Computed values

Within ωB97M-V/C-PCM//B3LYP-D4, the aqueous cleavage of the Si-Si bond of SiF2-Si on an edge of a ten-atom cage cut from silicon and capped with H, as on a (100) face (a cluster model of silicon) by NH2O⁻ (3 further explicit waters, etchant at 1 mol/L, associative path) (remark: this method missed its lab check) is found to have a ΔG of the product complex vs. separated reactants (25 °C) of -152.5 kJ mol⁻¹.